crystal, space group, case, theory, remark, result
amorphous In-Ga oxide (In:Ga = 1:1), -, "In atom (bonded to 6 O; 3.89 Å from the defect) at an O vacancy (charge 0; the missing O was bonded to 1 In and 3 Ga; nearest metals In at 1.5 Å, Ga at 1.6 Å, Ga at 2.7 Å, Ga at 2.7 Å and Ga at 3.1 Å)", r2SCAN, "such values missed their lab check, which had only other elements; a learned potential made the glass; includes a lasting rearrangement of the glass", C_Q (e²qQ/h) of ¹¹⁵In -184 MHz; quadrupolar asymmetry parameter ηQ 0.70
(010) facet of YF3, -, "reaction Y* + F* + Al(CH3)3(g) → Y(CH3)* + AlF(CH3)2(g) at a top Y atom (originally bonded to 8 F), in-plane supercell area: 1.66 nm2", rev-vdW-DF2//r2SCAN+rVV10, not checked against measurements, ligand uptake energy (negative = exothermic) 0.77 eV
carbon interstitial impurity at the (111) twin interface in MnP-type NiSi, -, "energetically preferred interstitial position, 1.14 nm² of boundary area per solute atom", r2SCAN, not checked against measurements, E_seg relative to a bulk NiSi interstitial site (negative = bound) -1.70 eV
BN, "F-43m, No. 216", "C_B defect, charge 0, spin 1/2, about C3v symmetry, nucleus: C with 3 N at 1.46 Å, part of the defect and with the most spin", HSE06, this charge is never the stable one, smallest-magnitude principal value of the ¹³C hyperfine tensor 135 MHz; ¹³C hyperfine tensor eigenvalue with the second-largest absolute value 135 MHz; largest-magnitude principal value of the ¹³C hyperfine tensor 349 MHz; core polarisation term of the ¹³C isotropic HFCC -87.3 MHz
cubic diamond (C), -, "Ni_C defect, ground-state structure at each charge state q", HSE06, -, "shift of the defect formation energy on -1.5% hydrostatic volume change, q = -1, Fermi level pinned at the valence band maximum 394 meV; shift of the defect formation energy on +1.5% hydrostatic volume change, q = -1, Fermi level pinned at the valence band maximum -386 meV; ΔEf at -2% biaxial strain in the (001) plane, lowest-energy defect orientation, q = -1, EF = E_VBM 772 meV; ΔEf at +2% biaxial strain in the (001) plane, lowest-energy defect orientation, q = -1, EF = E_VBM -1164 meV; formation energy at -1% strain under [110] uniaxial stress relative to the unstrained crystal, charge state -1, energetically most favourable orientation, Fermi level at the valence band maximum 173 meV; formation energy at +1% strain under [110] uniaxial stress relative to the unstrained crystal, charge state -1, energetically most favourable orientation, Fermi level at the valence band maximum -290 meV"
gaseous W(CO)4(SMe2)⁺, -, "doublet, cation of: tetracarbonyl(dimethyl sulfide)tungsten", ωB97X-D3(BJ), -, smallest tungsten–carbon internuclear separation (central atom to ligand) 2.045 Å; longest W(center)–C(ligand) distance 2.066 Å; R_W–S 2.333 Å; smallest ∠(C–W–C) 90 degrees; ∠(C–W–C)_max 179 degrees; min ∠C-W-S 90 degrees
oxidative addition PtCl2(CO)(g) + SiH4(g) → PtH(SiH3)Cl2(CO)(g), -, -, transition-state theory with Eckart tunneling on ωB97M-V//ωB97X-D3(BJ), "this method missed its lab check on rates; in ωB97M-V at 300 °C it's limited by collisions, so only an upper bound; part of the path wasn't followed, so the barrier may be higher; overstated, as the saddle lies below the reactants; may be far slower at low pressure", log10 of the per-collision reaction probability at 100 °C in the high-pressure limit 0.0; log10 of the per-collision reaction probability at 200 °C in the high-pressure limit 0.0; log10 of the per-collision reaction probability at 300 °C in the high-pressure limit 0.0; log10 of the per-collision reaction probability at 400 °C in the high-pressure limit 0.0
bcc Ta, -, Be_Ta defect, r2SCAN, the same calculation in PBEsol missed its lab check, "defect relaxation volume -6.8 Å3; dE_f/dε for biaxial strain in the (110) plane, tension positive 82 meV/%; strain coefficient of the formation energy for uniaxial stress along [100], tension positive 21 meV/%"
intermediate local minimum on the potential energy surface of the gas-phase protolysis RhF6 + HI → RhF5I + HF, -, "quartet, whose only reacting bonds are the old Rh-F and the new H-F", ωB97M-V//ωB97X-D3(BJ), not checked against measurements, enthalpy relative to the separated reactants at 298 K -290.2 kJ mol⁻¹
P-for-N substitution at the (21-30) 180° domain wall of wurtzite-structure AlN, -, "IDB* inversion domain boundary, kinks every 2½ unit cells, wall step by motion of these kinks, defect charge 0, 1 defect per 82 Å² of wall", HSE06 on r2SCAN+rVV10 geometries, not checked against measurements, "easier-direction activation barrier for a domain-wall step across the defect 0.832 eV; energy barrier for the domain wall to step through the defect in the harder direction 0.849 eV; highest overall energy barrier for domain-wall motion past the defect in the easier direction 1.246 eV; overall migration barrier of the domain wall past the defect in the harder direction 1.286 eV; DW migration barrier, defect-free, same wall area 1.011 eV"
gas-phase dissociative electron attachment e⁻ + AlBr3(SMe2) → AlBr2(SMe2)⁻ + Br, -, -, B2GP-PLYP-D3(BJ)//ωB97X-D3(BJ), not checked against measurements, thermochemical onset at 0 K 2.75 eV
gas-phase dissociative electron attachment e⁻ + Nb(O)Me2 → Nb(O)Me⁻ + CH3, -, -, ωB97M-V//ωB97X-D3(BJ), not checked against measurements; a ground state's spin is unsure, thermochemical onset at 0 K 2.01 eV
amorphous InGaZnO4 with a low mass density of 5.24 g cm⁻³, -, "O atom (neighbours Ga at 1.96 Å (which has 5 O), In at 2.07 Å (5 O), In at 2.08 Å (4 O); 3.39 Å from the defect) at an O vacancy (charge +1; the missing O was bonded to 2 In and 1 Ga; nearest metals In at 1.9 Å, In at 2.0 Å, Ga at 2.1 Å, Ga at 2.9 Å and In at 3.5 Å)", LAK on r2SCAN geometries, a learned potential made the glass; this form is never the stable one in HSE06, s-projected atomic spin population (PAW sphere) 0.007 electrons; np↑ − np↓ within the atomic PAW sphere 0.061 electrons
"Xe/graphene (one Xe atom, pristine free-standing sheet)", -, at the transition state for permeation, r2SCAN+rVV10, bonds of the sheet break open; within the noise, wavenumber of the imaginary mode along the path with the sheet atoms held in place 35 cm⁻¹
amorphous InGaO_x (In/Ga = 3/1), -, "O atom (bonded to 2 In and 1 Ga; to 3 In and 1 Ga without the defect; 2.91 Å from the defect) at an O vacancy (charge +2; the missing O was bonded to 3 In; nearest metals In at 2.3 Å, In at 2.4 Å, In at 2.5 Å, In at 2.8 Å and Ga at 3.7 Å)", r2SCAN, such values missed their lab check; a learned potential made the glass, C_Q (e²qQ/h) of ¹⁷O 4.39 MHz; quadrupolar asymmetry parameter ηQ 0.23
gaseous RhF2(OH), -, name: difluoro(hydroxo)rhodium, ωB97X-D3(BJ), -, zero point energy (ZPE) 0.472 eV; lowest normal-mode frequency (harmonic) 168 cm⁻¹; largest harmonic wavenumber 3785 cm⁻¹
attack of aqueous HF2⁻ on the SiGe cluster model Si(GeH3)2(OH)-SiH3 with cleavage of the Si–Si bond, -, "microsolvated by 3 extra waters, 1 mol/L etchant, associative route", ωB97M-V/C-PCM//B3LYP-D4, this method missed its lab check, ΔG‡ at 25 °C (maximum rise in G from the reactants or any prior minimum) 74.7 kJ mol⁻¹; log10 of the Eyring rate constant per bond (s⁻¹) at 25 °C and 1 M etchant -0.3
adsorbate-free Cu(111), -, "Si atom (in C3H9Si; bonded to 3 C, and to 2 Cu of the surface) of the adsorbed product of the step SiMe3(NMe2) → SiMe3* + NMe2*, 1.14 nm⁻² coverage", PBEsol ΔSCF on r2SCAN+rVV10 geometries, "its lab check passed, but had no case like this; the product may have lower forms", binding energy Eb of the silicon 2p3/2 level with respect to the Fermi energy after calibration to one experimental line 99.62 eV
amorphous In-Ga-Zn-O (In:Ga:Zn = 1:2:1), -, "O atom (neighbours Zn at 1.97 Å (which has 4 O), In at 2.15 Å (4 O), In at 2.23 Å (6 O), Ga at 2.28 Å (5 O); 2.28 Å from the defect) at an O vacancy (charge +1; the missing O was bonded to 1 In and 2 Zn; nearest metals Zn at 1.8 Å, In at 1.8 Å, Zn at 1.9 Å, Ga at 3.5 Å and Ga at 3.7 Å)", LAK on r2SCAN geometries, not checked against measurements; a learned potential made the glass; this form is never the stable one in HSE06, isotropic component of the ¹⁷O hyperfine tensor -89.0 MHz; ¹⁷O hyperfine principal value (smallest in magnitude) -74.0 MHz; intermediate-magnitude principal component of the oxygen-17 hyperfine interaction -75.0 MHz; ¹⁷O hyperfine principal value (largest in magnitude) -120 MHz
Ti solute at the (11-22)[1-100] STGB in hcp Ru, -, "sitting substitutionally on Ru positions, solute excess counted as 4.23 solute atoms per nm²", r2SCAN + Landauer transport, this method missed its lab check on pure metals' clean boundaries; may not be converged, excess specific resistance relative to the clean boundary 0.205 fΩ m²; specific resistance (resistance × area) 0.597 fΩ m²; mean electron reflectivity 50.1 %; Landauer conductance per unit cross-sectional area 0.8392 ×10¹⁵ S/m²
the aqueous reaction H2O + SiF2(OH)(OSiF3) → SiF3(OH) + SiF2(OH)2, -, "undissociated molecules at 1 mol/L in pure water, no explicit solvent", LC-ωPBE-D3(BJ)/SMD//B3LYP-D4, checked against only a few measurements, reaction free energy at 25 °C -9.6 kJ mol⁻¹
"SiClI2_ad → SiI2_ad + Cl_ad on δ-Ni2Si (100) (Ni-terminated, axes b < a < c)", -, -, rev-vdW-DF2, not checked against measurements; a bond is so stretched that an adsorbate may be little more than its pieces, reaction energy with each species adsorbed separately -0.15 eV
NH3⁺ + Ir⁻ ion-pair channel in gas-phase electron–Ir(NH3) collisions, -, -, B2GP-PLYP-D3(BJ)//ωB97X-D3(BJ), not checked against measurements; spin-contaminated, thermochemical onset at 0 K 9.54 eV
(0001) surface of 4H-SiC with every top-layer Si atom terminated by a single OH, -, "Si atom (in C3H9Si; bonded to 3 C, and to O of the surface) of the adsorbed product of the step O-H* + SiMe3(NMe2) → O-SiMe3* + HNMe2, 1.02 nm⁻² coverage", r2SCAN on r2SCAN+rVV10 geometries, an idealized termination; the product may have lower forms, ground-state QTAIM charge of Si 2.91 e; Bader charge of Si with the core hole (hole charge included) 2.19 e; increase in the adsorbate's Bader electron population with the core hole (an overestimate of the charge transfer) 0.22
wurtzite-structure GaN containing 8.33 at.% lithium and 8.33 at.% phosphorus relative to total cations, -, "zero pressure, one Ga40Li4P4N48 SQS, single-domain state", PBEsol, not checked against measurements, "piezoelectric modulus e31 -0.43 C/m²; piezoelectric modulus e15 -0.25 C/m²; effective thin-film piezoelectric coefficient e31,f -0.55 C/m²"
gaseous P(OEt), -, name: ethoxophosphorus, binary-encounter-Bethe (BEB) theory on Hartree-Fock orbitals with an ωB97M-V threshold, not checked against measurements, total electron impact ionisation cross-section at 50 eV 9.44 Å²; total electron impact ionisation cross-section at 70 eV 10.0 Å²; total electron impact ionisation cross-section at 100 eV 9.76 Å²; total electron impact ionisation cross-section at 200 eV 7.75 Å²; total electron impact ionisation cross-section at 500 eV 4.55 Å²; total electron impact ionisation cross-section at 1000 eV 2.76 Å²
aqueous silicon–hydrogen bond oxidation in the Si(SiH3)(OH)2–H cluster model of Si with peracetic acid as the oxidizing agent, -, "3 extra explicit H2O, [etchant] = 1 M, multistep oxidation pathway", r2SCAN-D4/SMD//B3LYP-D4, "this method missed its lab check; in ωB97M-V/SMD it lies below a neighboring minimum, so is no barrier from that side", "ΔG of TS2 vs. separated reactants (H transfer, 25 °C) 34.5 kJ mol⁻¹"
zinc blende InP, "F-43m, No. 216", "Ti_i defect, atoms exchanged with reservoirs of the pure elements", r2SCAN+rVV10 with HSE06 band edges, a lower state may be missing; not checked against measurements, defect formation energy at mid-gap 0.94 eV; equilibrium charge state for a mid-gap Fermi level 2 e
unimolecular gas-phase decomposition of GeCl(NH2) to GeCl + NH2, -, -, ωB97M-V//ωB97X-D3(BJ), not checked against measurements, "bond strength (BDE, 0 K) 3.75 eV"
anatase TiO2 with 1 La for Ti and 1 Sb for Ti in 8 formula units, -, "lowest arrangement found, stress-free, space group P1, the ideal anatase cell's axes a ≤ b", r2SCAN+rVV10, "not checked against measurements; the cell is polar, so this may be a frozen ferroelectric's response; includes local shifts around the defects", polarization P from ionic displacements and formal charges 11.7 μC/cm2
monoclinic ZrO2, -, "nearest-neighbor Ga_Zr–N_O pair, charge +2, at a 3-fold site of O, C1 symmetry, local vibrational mode: the only one", PBEsol at r2SCAN's lattice, "its lab check passed, but had no case like this", harmonic frequency ω 981 cm⁻¹
single copper adatom on cobalt (0001) subjected to 1.5% in-plane biaxial compression, -, -, RPBE, the same calculation in r2SCAN+rVV10 missed its lab check on metal adatoms, "E_ads (vs. isolated atom, negative = bound) -2.512 eV"